DFT results

TaPt in Cmcm was studied in PET-MAD-S 1.6 (machine-learned potential), where its lowest ω_opt(Γ) (< 0 if imaginary) equals 91.81 cm-1.
monoclinic KAuCl2 in C2/m was studied in r2SCAN, where its lowest ω_opt(Γ) (< 0 if imaginary) equals 79.45 cm-1.
orthorhombic V2AuS4 in Imm2 was studied in PBEsol, where its lowest ω_opt(Γ) (< 0 if imaginary) equals 68.63 cm-1.
Within rVV10, rhombohedral PbZnTe2 in R3m is found to have a lowest ω_opt(Γ) (< 0 if imaginary) of 21.27 cm-1.
Within MEAM (force field), rhombohedral Mn2Fe4Ni in R-3m is found to have a lowest ω_opt(Γ) (< 0 if imaginary) of 45.85 cm-1.
hexagonal Y3PtPd2Sn3 in P-62m was studied in PET-MAD-S 1.6 (machine-learned potential), where its lowest ω_opt(Γ) (< 0 if imaginary) equals 84.57 cm-1.
monoclinic MgPb2I6 in C2/m was studied in MACE-MPA-0+D3(BJ) (machine-learned potential), where its lowest ω_opt(Γ) (< 0 if imaginary) equals 12.88 cm-1.
Within PET-OMAD-S (machine-learned potential), orthorhombic ordered Rb0.5Li0.5Br in Immm is found to have a lowest ω_opt(Γ) (< 0 if imaginary) of 14.35 cm-1.
Within r2SCAN, cubic CrMn2Ni in Fm-3m (remark: doubtful) is found to have a lowest ω_opt(Γ) (< 0 if imaginary) of 149.0 cm-1.
Within r2SCAN, tetragonal SrFeCoSi2 in I-4m2 is found to have a lowest ω_opt(Γ) (< 0 if imaginary) of 150.7 cm-1.
Within PBEsol, tetragonal Nb8Sn in I4/mmm is found to have a lowest ω_opt(Γ) (< 0 if imaginary) of 74.69 cm-1.
Co4Ni in Immm was studied in PET-OMat-S (machine-learned potential), where its lowest ω_opt(Γ) (< 0 if imaginary) equals 114.7 cm-1.